First-principles data

1. monoclinic HfO2 (space group P21/c), N on O's site next to Zr on Hf's site, charge +2, spin 1/2, on the O site with 3 Hf at a mean 2.08 Å, about C1 symmetry, nucleus: Hf with 7 O at 2.06 to 2.28 Å, 3.09 Å from the atom with the most spin: HSE06 (remark: the isotropic part lacks core polarization) ¹⁷⁷Hf principal hyperfine coupling constant (smallest in magnitude) 15.4 MHz, ¹⁷⁷Hf principal hyperfine coupling constant (middle by magnitude) 15.5 MHz, ¹⁷⁷Hf principal hyperfine coupling constant (largest in magnitude) 20.2 MHz
2. hafnium zirconate (HfZrO4) (space group Pc), defect pair of a nitrogen dopant on an oxygen site and a nitrogen dopant on an oxygen site, polar orthorhombic phase, Hf and Zr in alternate (001) planes, charge +1, spin 1/2, on the O site with 1 Hf and 2 Zr at a mean 2.11 Å and the O site with 1 Hf and 2 Zr at a mean 2.11 Å, about C1 symmetry, nucleus: Hf with 6 O at 2.05 to 2.23 Å and 2 N at 2.16 to 2.90 Å, 2.16 Å from the atom with the most spin: HSE06 (remark: the isotropic part lacks core polarization) ¹⁷⁷Hf principal hyperfine coupling constant (smallest in magnitude) -3.83 MHz, ¹⁷⁷Hf principal hyperfine coupling constant (middle by magnitude) -5.88 MHz, ¹⁷⁷Hf principal hyperfine coupling constant (largest in magnitude) -6.15 MHz